- CsLiMg₃Co₈Si₁₆O₄₀F₈ [C2, No. 5]: r2SCAN+U+rVV10 shear modulus 29 GPa, Young's modulus 74 GPa
- Cu3Zn2O5 [P42/mmc]: r2SCAN largest atomic moment 0.63 μB, magnetisation 0.00 T, lead of parallel spins over the best other order -24 meV per magnetic atom
- Cu4GeO4 [I41/a]: r2SCAN formation energy -0.82 eV/atom
- Ba2YbF6 [Cmce]: r2SCAN volume 17.9 Å³/atom